MACE-MPA-0 (machine-learned potential) predicts that hexagonal CuCo2 intermetallic (P-6m2) has an elastic modulus C44 of 55.45 GPa, an isotropic Poisson ratio (VRH) of 0.315, an isotropic aggregate VP of 5.443 km/s, a vt (polycrystal) of 2.829 km/s and an elastic Debye temperature θD of 420.1 K.
CHGNet 0.3.0 (machine-learned potential) predicts that tetragonal potassium lanthanum tin oxide KLaSn2O6 (P4/mmm) has an elastic modulus C44 of 57.60 GPa, an isotropic Poisson ratio (VRH) of 0.306, an isotropic aggregate VP of 6.103 km/s, a vt (polycrystal) of 3.228 km/s and an elastic Debye temperature θD of 446.7 K.
rigid-ion Morse (force field) predicts that tetragonal TiSnSi2O8 (P-4m2) has an elastic modulus C44 of 36.10 GPa.
MACE-MPA-0 (machine-learned potential) gives tetragonal CdSnSSe (P4/mmm) an elastic modulus C44 of 15.76 GPa, an isotropic Poisson ratio (VRH) of 0.322, an isotropic aggregate VP of 3.629 km/s, a vt (polycrystal) of 1.858 km/s and an elastic Debye temperature θD of 213.7 K.
MACE-MPA-0 (machine-learned potential) predicts that tetragonal strontium scandium niobium oxide Sr2ScNbO6 (P4/mmm) has an elastic modulus C44 of 66.41 GPa.
Stillinger-Weber (force field) gives CdZnS2 (P3m1) an elastic modulus C44 of 30.84 GPa.
SevenNet-0 (machine-learned potential) gives rhombohedral MnFeCo3Ni3 intermetallic (R-3m) an elastic modulus C44 of 39.75 GPa, an isotropic Poisson ratio (VRH) of 0.339, an isotropic aggregate VP of 4.688 km/s, a vt (polycrystal) of 2.317 km/s and an elastic Debye temperature θD of 347.1 K.
PET-OMAD-S (machine-learned potential) gives TaWMoP3 (P-6) an elastic modulus C44 of 184.2 GPa, an isotropic Poisson ratio (VRH) of 0.277, an isotropic aggregate VP of 5.935 km/s, a vt (polycrystal) of 3.298 km/s and an elastic Debye temperature θD of 447.8 K.
PET-OMAD-S (machine-learned potential) gives anatase TiO2 an elastic modulus C44 of 38.42 GPa, an isotropic Poisson ratio (VRH) of 0.370, an isotropic aggregate VP of 8.194 km/s, a vt (polycrystal) of 3.718 km/s and an elastic Debye temperature θD of 556.2 K. In the lab, TiO2 (rutile, P42/mnm) shows a Poisson's ratio of 0.278 (single crystal, 298 K, Hill average from single-crystal constants, ultrasonic pulse), a longitudinal speed of sound of 9.27 km/s (polycrystal), a transverse speed of sound of 5.04 km/s (isotropic polycrystalline average) and a Debye temperature of 758 K.
MACE-MPA-0 (machine-learned potential) predicts that trigonal ordered CuIn0.5Al0.5Se2 (P-3m1) has an elastic modulus C44 of 1.52 GPa and an isotropic Poisson ratio (VRH) of 0.407.
PET-OMAD-S+D3(BJ) (machine-learned potential) gives hexagonal ordered Sn0.5Si0.5C (P63mc) an elastic modulus C44 of 80.75 GPa.
PET-OMat-S (machine-learned potential) predicts that trigonal Mg2AsI (P3m1) has an elastic modulus C44 of 5.41 GPa and an isotropic Poisson ratio (VRH) of 0.329.